{"compound": "α-cristobalite SiO2(101) with 4.9 Q³ silanols/nm²", "system": "C atom (in C4H14N3Zr; bonded to 3 H and N; one of 4 alike) of the adsorbed product of the step O-Zr(NMe2)3* + NH3 → O-Zr(NH2)(NMe2)2* + HNMe2 (earlier: Zr(NMe2)4 binds at O-H and loses NMe2 as HNMe2), coverage 0.61 per nm²", "method": "HSE06 ΔSCF on r2SCAN+rVV10 geometries", "remark": "not checked against measurements; the product may have lower forms", "C 1s BE shift relative to the average over 8 C atoms with 3 H and one N neighbor in free Zr(NMe2)4 molecules [eV]": -0.13}
{"compound": "Nb_4 on TiN(111):NH, with NH in all sites of the next N layer", "system": "lowest flat-lying form", "method": "r2SCAN+rVV10", "remark": "an idealized termination", "minimum Nb-Nb interatomic distance in the cluster [Å]": 2.69, "shortest interatomic distance to N in the surface [Å]": 2.00, "net atomic charge summed over the cluster, Bader method [e]": 3.93, "net Hirshfeld spin moment of the cluster [μ_B]": 1.1, "adhesion energy relative to the free cluster frozen in its supported geometry (positive = bound) [eV]": 12.28}
{"compound": "monoclinic HfO2", "space_group": "P21/c", "system": "Lu on Hf's site, charge +1, spin 1, about C1 symmetry, nucleus: Hf with 7 O at 2.05 to 2.19 Å, 3.84 Å from the atom with the most spin", "method": "PBEsol on HSE06 geometries", "remark": "a lower, rearranged state exists; the isotropic part lacks core polarization", "A_iso(¹⁷⁷Hf) [MHz]": -7.81, "¹⁷⁷Hf anisotropic hyperfine parameter b (A∥ = a + 2b) [MHz]": 0.24}
{"compound": "Ir(100): cyclo[CH(CH3)CH2CH2CH2CH2]* → cyclo[C(CH3)CH2CH2CH2CH2]* + H*", "method": "r2SCAN+rVV10//rev-vdW-DF2", "remark": "the same calculation in rev-vdW-DF2 missed its lab check", "reaction barrier measured from the adsorbed reactant [eV]": 0.52, "E_a,app (from the gas-phase reactant) [eV]": -0.51}
{"compound": "zinc-blende AlAs", "space_group": "F-43m, #216", "system": "defect pair of As-site Te and a vacancy on the Al sublattice, in its lowest form at each charge", "method": "DFT-HSE06", "remark": "not checked against measurements", "lowest eigenvalue of the elastic dipole tensor in charge state -2, with the Fermi level at the VBM (positive for lattice expansion) [eV]": -2.4, "middle eigenvalue of the elastic dipole tensor, charge state -2, E_F at the valence band maximum (positive for lattice expansion) [eV]": -0.6, "P_max(q = -2, E_F = E_VBM), largest eigenvalue of the elastic dipole tensor (positive = expansion) [eV]": -0.6}
{"compound": "amorphous In-Ga-Zn oxide (In:Ga:Zn = 5:1:6)", "system": "Zn atom (bonded to 4 O; 3.41 Å from the defect) at an O vacancy (charge +2; the missing O was bonded to 1 In and 2 Zn; nearest metals In at 2.2 Å, Zn at 2.7 Å, Zn at 2.8 Å, Zn at 2.8 Å and Zn at 3.0 Å)", "method": "HSE06 on r2SCAN geometries", "remark": "such values missed their lab check; a learned potential made the glass; includes a lasting rearrangement of the glass", "⁶⁷Zn NMR quadrupolar coupling parameter C_Q [MHz]": 22.5}
{"compound": "diamond cubic Si", "system": "defect pair of a substitutional C impurity and a substitutional S impurity, net spin 1 μB at charge +1 and 0 μB at charge 0", "method": "DD-r2SCAN + one-dimensional multiphonon theory with HSE06 coupling", "remark": "from an extrapolated curve; other routes probably dominate; such values missed their lab check badly, and real capture can be far faster", "direct non-radiative multiphonon capture cross-section for holes at room temperature, defect initially in charge state 0 [cm²]": 1.1e-16}
{"compound": "hydroxylated bixbyite In2O3(111), with 3.4 bridging OH per nm²", "system": "surface In atom (bonded to 5 O, and to N of the adsorbate; 1.6 Å below the adsorbate-free surface's top heavy atom) beside the adsorbed product of the step O-H* + ZrCp(NMe2)3 → O-Zr(C5H5)(NMe2)2* + HNMe2, coverage 0.56 per nm²", "method": "PBEsol ΔSCF on r2SCAN+rVV10 geometries", "remark": "its lab check passed, but had no case like this; the product may have lower forms", "In 3d5/2 CLS relative to the substrate component [eV]": 0.17}
{"compound": "Ge(100)-(2×1):H with H–Ge–Ge–H dimers", "system": "Sn atom (in C6H18N3Sn; bonded to 3 N, and to Ge of the surface) of the adsorbed product of the step Ge-H* + Sn(NMe2)4 → Ge-Sn(NMe2)3* + HNMe2, coverage 0.78 per nm²", "method": "r2SCAN ΔSCF on r2SCAN+rVV10 geometries", "remark": "not checked against measurements; the product may have lower forms", "ΔE_B(Sn 3d5/2) relative to Sn bonded to 4 N in gas-phase TDMASn [eV]": -1.35, "initial-state part of the Sn 3d5/2 shift (relative to Sn bonded to 4 N in gaseous Sn(NMe2)4) [eV]": 0.33, "final-state (screening) part of the Sn 3d5/2 shift (relative to Sn bonded to 4 N in gaseous Sn(NMe2)4) [eV]": -1.68}
{"compound": "bare Ru(0001)", "system": "band of the antisymmetric C-H stretch of CH3 bonded to three Ru (2 modes per cell) at the reacting site after the step NMe2* → NMe* + CH3* (earlier: NMe2 is adsorbed alone), 1.0 nm² cell", "method": "rev-vdW-DF2", "remark": "not checked against measurements; the product may have lower forms", "IR band intensity per simulation cell (electric field along the surface normal) [km/mol]": 0.1}
{"compound": "bare tetragonal SrTiO3(001), SrO-ended", "system": "ordered monolayer of the sulfonic acid C6H6O3S (R-SO3H → RSO3* + H*, R = phenyl, H* on a surface anion), 2.2 molecules per nm², 2 per cell", "method": "rev-vdW-DF2", "remark": "this kind of calculation missed its lab check", "film thickness from the topmost atom of the uncoated substrate to the topmost atom of the monolayer, ignoring hydrogen [Å]": 5.7}
{"compound": "rhodium (100) substrate carrying an adsorbed layer of atomic fluorine", "system": "1.16 nm² cell", "method": "rev-vdW-DF2", "remark": "lies above a mixture of thinner and denser layers in rev-vdW-DF2", "E_f per adsorbate at 16.3 nm⁻² (average, referenced to F2(g)) [eV]": -2.20}
{"compound": "Al(CH3CH(CH2)CH3)2(Me-AMD) adsorbed on the Al/Ru-terminated RuAl(110) surface", "system": "Me-amd: N,N'-dimethylacetamidinate", "method": "rev-vdW-DF2", "shortest Al-Ru distance (adsorbate Al, surface Ru) [Å]": 2.61, "shortest adsorbate-surface Al-Al bond length [Å]": 2.71, "shortest C-Ru distance (adsorbate C, surface Ru) [Å]": 2.52, "shortest H-Ru distance (adsorbate H, surface Ru) [Å]": 1.98, "shortest N-Al distance (adsorbate N, surface Al) [Å]": 2.00, "shortest N-Ru distance (adsorbate N, surface Ru) [Å]": 2.26}
{"compound": "gaseous GaH3(CO)", "system": "name: carbonyltrihydridogallium", "method": "G0W0@ωB97X-D3(BJ)//ωB97X-D3(BJ)", "ionisation energy of occupied level 1, counted from the highest, degenerate levels grouped [eV]": 10.9}
{"compound": "Ta4N5", "space_group": "I4/m, #87", "system": "O trapped at a vacancy of Ta, O next to 3 Ta and 1 N, host N displaced off the lattice sites", "method": "RPBE on rescaled r2SCAN geometries", "remark": "not checked against measurements", "vacancy trapping energy of interstitial oxygen neglecting zero-point energy (positive when trapping is favorable) [eV]": 0.91, "zero-point-corrected vacancy binding energy E_bind of interstitial O (ZPE from r2SCAN, positive when binding is favorable) [eV]": 0.95}
{"compound": "HfZrO4", "space_group": "Pc, #7", "system": "defect pair of Zr-site Al and Zr-site Al, polar orthorhombic phase, Hf and Zr in alternate (001) planes, charge -1, spin 1/2, about C1 symmetry, nucleus: Al with 6 O at 1.87 to 2.04 Å, part of the defect, 1.87 Å from the atom with the most spin", "method": "DFT-HSE06", "remark": "this charge is never the stable one; the isotropic part lacks core polarization", "smallest-magnitude principal component of A(²⁷Al) [MHz]": -27.0, "intermediate-magnitude principal component of A(²⁷Al) [MHz]": -30.9, "²⁷Al principal hyperfine constant A_ii (largest in magnitude) [MHz]": -31.2}
{"compound": "isolated Pt adatom on an h-BN monolayer", "method": "rev-vdW-DF2", "remark": "the same calculation in r2SCAN+rVV10 missed its lab check on metal adatoms", "adatom binding energy relative to the free atom (negative = bound) [eV]": -1.806}
{"compound": "the gas-phase protolysis Al(OH)2F + H2O → Al(OH)3 + HF", "method": "PBE0-D3(BJ)//ωB97X-D3(BJ)", "ΔH_rxn at 298 K [kJ mol⁻¹]": 44.1}
{"compound": "reactant complex of the gas-phase reaction Hf(N(CH3)2)4 + C6H5OH → Hf(OC6H5)(N(CH3)2)3 + HN(CH3)2", "system": "singlet; second reactant: a molecular model of a phenolic hydroxyl; surface modeled: an oxidised carbon mask, or a resist", "method": "ωB97M-V//ωB97X-D3(BJ)", "remark": "not checked against measurements", "ΔH_298 with respect to the isolated reactants [kJ mol⁻¹]": -43.7}
{"compound": "2H-AlN", "system": "defect pair of Al-site Zr and a N self-interstitial, charge -2, atom: N with 5 Al at 1.94 to 2.05 Å, 1 Zr at 2.12 Å and 3 N at 2.28 to 2.31 Å, part of the defect", "method": "DFT-r2SCAN", "ground-state q_Bader(N) [e]": -2.24, "defect-induced change in the Bader charge on nitrogen [e]": 0.16}
{"compound": "GaN(0001) surface with OH on three out of every four top Ga atoms and H2O on the fourth", "system": "reaction O-H* + TiCl4 → O-TiCl3* + HCl (first ligand exchange), 1.05 nm² cell", "method": "transition-state theory on rev-vdW-DF2//r2SCAN+rVV10", "remark": "r2SCAN+rVV10 missed its lab check on barriers; a higher saddle may lie on the way; other bonds change too; the polar slab has an unscreened field; the saddle may be that of another motion", "lg(k/s⁻¹), adsorbed state → TS, at 400 °C": 3.8}
{"compound": "the fourth transition state in the aqueous oxidation of the Ge-Si bond of Ge(SiH3)2(OH)-SiH3 (a cluster model of SiGe) by H2O2", "system": "3 further explicit waters, etchant at 1 mol/L, multistep oxidation; at this point: Ge-O forms and O-O breaks", "method": "B3LYP-D4/C-PCM", "length of the Ge–Si bond to the leaving group [Å]": 4.928, "imaginary frequency magnitude [cm⁻¹]": 311, "forming Ge–O bond distance [Å]": 2.688, "angle of the bond being formed to the leaving-group bond [deg]": 20}
{"compound": "Al(C2H5)F2 adsorbed on the ZrAl3(110) surface, D0₂₃ structure, Al-terminated", "method": "RPBE//rev-vdW-DF2", "remark": "the same calculation in rev-vdW-DF2 missed its lab check", "adsorption energy (negative values indicate binding) [eV]": -1.29, "energy of formation from Al(s), CH4(g), HF(g) and H2(g) [eV]": -2.24}
{"compound": "a Si dangling bond (backed by three Si) near the interface of HfSiO4 on Si(001)", "system": "0.5 Å into the Si from interface 2, the lower (001) face of Si against HfSiO4, total charge -1, reaction: Si-H → H in one of that atom's back bonds", "method": "DFT-r2SCAN", "remark": "one path at one site in one model; a carrier stays in the bands, so the reacting atoms have another charge; only H's modes are counted; the same calculation in HSE06 missed its lab check", "change in forward barrier height due to zero-point energy, for hydrogen [eV]": -0.050, "ΔZPE of the forward barrier for D [eV]": -0.035, "zero-point correction to the reverse barrier with hydrogen [eV]": -0.021, "zero-point correction to the reverse barrier with deuterium [eV]": -0.015, "ZPE correction to the reaction energy (H) [eV]": -0.029, "zero-point energy contribution to ΔE of reaction, with deuterium [eV]": -0.021}
{"compound": "4H-SiC", "space_group": "P63mc, #186", "system": "C-site Be, 4H polytype, charge -2, on the C site with 4 Si at 1.89 Å", "method": "DFT-r2SCAN", "remark": "such values missed their lab check; metastable, as the same atoms form a lower defect; the frozen core may make Si's shifts 10 to 20% too large", "initial-state Si 2p core-level binding-energy shift relative to the perfect crystal, averaged over 3 atoms 1.9 Å from the defect center [eV]": -2.01, "initial-state Si 2p BE shift vs. pristine bulk (one atom, 2.0 Å from defect center) [eV]": -1.94, "initial-state Si 2p BE shift vs. pristine bulk (one atom, 3.1 Å from defect center) [eV]": -0.68}
{"compound": "theta-Al2O3", "system": "defect pair of O-site N and a H interstitial defect, charge +1, spin 1/2, on the O site with 3 Al at a mean 1.79 Å, about C1 symmetry, nucleus: O with 3 Al at 1.75 to 1.89 Å, 2.6 Å from the atom with the most spin", "method": "DFT-HSE06", "remark": "this charge is never the stable one", "isotropic ¹⁷O hyperfine constant A_iso [MHz]": -22.1, "¹⁷O anisotropic hfi parameter (A∥ − a)/2 [MHz]": -9.64, "nuclear quadrupole coupling constant of ¹⁷O [MHz]": 3.18, "quadrupole asymmetry parameter": 0.41, "Voronoi atomic spin population ρ [electrons]": 0.055, "integrated s spin density inside the atomic PAW sphere [electrons]": 0.003}
{"compound": "amorphous In-Ga-Zn oxide (In:Ga:Zn = 5:1:3)", "system": "O atom (bonded to 1 Ga and 3 Zn; 3.14 Å from the defect) at an O vacancy (charge +2; the missing O was bonded to 1 In, 1 Ga and 1 Zn; nearest metals Ga at 1.8 Å, Zn at 2.1 Å, In at 2.4 Å, Zn at 3.3 Å and In at 3.4 Å)", "method": "LAK on r2SCAN geometries", "remark": "such values missed their lab check; a learned potential made the glass", "electric quadrupole coupling constant C_Q of the O-17 nucleus [MHz]": -3.36}
{"compound": "m-ZrO2", "system": "defect pair of O-site C and Zr-site Sr, charge +1, spin 1/2, on the O site with 3 Zr at a mean 2.09 Å, about C1 symmetry, nucleus: Zr with 7 O at 2.02 to 2.42 Å and 1 C at 2.77 Å, 2.77 Å from the atom with the most spin", "method": "PBEsol on HSE06 geometries", "remark": "this charge is never the stable one", "C_Q(⁹¹Zr) [MHz]": -37.4, "Voronoi atomic spin population ρ [electrons]": 0.043}
{"compound": "aqueous equilibrium [Ag(SO4)(H2O)3]⁻ ⇌ [Ag(SO4)(OH)]²⁻ + 2 H2O + H⁺", "system": "ligand, in any protonation state: sulfate", "method": "ωB97M-V/SMD//B3LYP-D4 with 12 explicit outer waters plus a DLPNO-CCSD(T) correction found without them", "remark": "the same calculation in ωB97M-V/SMD missed its lab check; the method's mean absolute error on like measurements is 1.9 log units", "pKa (25 °C)": 7.6}
{"compound": "bilayer of SnSSe (Se-Sn-S from the bottom) on SnSSe (S-Sn-Se from the bottom) sliding from AbC AbC to AbC BcA stacking", "system": "sites lettered from the bottom, anions in capitals", "method": "r2SCAN+rVV10", "remark": "not checked against measurements", "peak interlayer shear stress out of AbC AbC stacking [MPa]": 355}
{"compound": "migration of Co atoms along the symmetric Σ7 [-111] tilt grain boundary on the (321) plane in fcc Cu", "method": "DFT-r2SCAN", "remark": "this method missed its lab check", "relative energy of substitutional Co, referenced to the most stable Co state there [eV]": 0.00, "relative energy of the substitutional Co–vacancy pair on Cu sites, referenced to the most stable Co state there [eV]": 0.34, "ΔE of the Co interstitial or interstitialcy vs. the most stable Co configuration there [eV]": 0.49}